Simulation summary

RhNi4Al5 in P4/mmm, no. 123 by HSE06 → density of states within about 0.2 eV of the Fermi level 0.287 states/eV per atom
B19 TiPt in Pmma, +1% biaxial strain in the (001) plane by r2SCAN → density of states within about 0.2 eV of the Fermi level 0.896 states/eV per atom, mean Fermi velocity 3.546 10⁵ m/s, energy relative to the unstrained cell 3.827 meV/atom, mean in-plane stress, positive in tension 3.812 GPa
W3VC4 in Cmm2, no. 35 by r2SCAN → density of states within about 0.2 eV of the Fermi level 0.410 states/eV per atom
MnSnS4 in P2/m, no. 10, +1.5% [010]/[001] shear strain by r2SCAN → density of states within about 0.2 eV of the Fermi level 0.044 states/eV per atom, spin polarisation near the Fermi level 35.40 %, largest spin moment on one atom 3.205 μB
VPtS3Te in P3m1, no. 156, at the lattice parameters of SnPtS3Te by r²SCAN+rVV10 → density of states within about 0.2 eV of the Fermi level 0.392 states/eV per atom, spin polarisation near the Fermi level 80.17 %, largest spin moment on one atom 1.572 μB
W2TiAl in P42/mmc by r2SCAN → density of states within about 0.2 eV of the Fermi level 1.023 states/eV per atom
CoPt2Ni in P2/m by PBEsol → density of states within about 0.2 eV of the Fermi level 1.243 states/eV per atom, mean Fermi velocity 3.000 10⁵ m/s, spin polarisation near the Fermi level -68.52 %, shear modulus (Hill average) 116.1 GPa, Young's modulus (Hill average) 302.2 GPa, largest spin moment on one atom 1.921 μB
MnNi3Ga2 in P-3m1, no. 164, +1.5% equibiaxial strain in (0001), other strain components zero by r2SCAN → density of states within about 0.2 eV of the Fermi level 0.597 states/eV per atom, spin polarisation near the Fermi level -29.88 %, largest spin moment on one atom 3.866 μB, energy relative to the unstrained cell 6.640 meV/atom, mean in-plane stress, positive in tension 5.605 GPa
HfRhNiCu in Pmmm, no. 47, +1.6% isotropic strain within the (001) plane by r²SCAN+rVV10 → density of states within about 0.2 eV of the Fermi level 0.251 states/eV per atom, mean Fermi velocity 3.303 10⁵ m/s, mean in-plane stress, positive in tension 4.532 GPa
NbMo2C in Cmcm, no. 63 by HSE12s → density of states within about 0.2 eV of the Fermi level 0.476 states/eV per atom
PdSnF6 in R-3, no. 148, -0.75% isotropic strain within the (0001) plane by vdW-DF-cx → density of states within about 0.2 eV of the Fermi level 0.886 states/eV per atom
YRhPt in Imma, on the lattice of LaRhPt by r²SCAN+SOC → density of states within about 0.2 eV of the Fermi level 0.838 states/eV per atom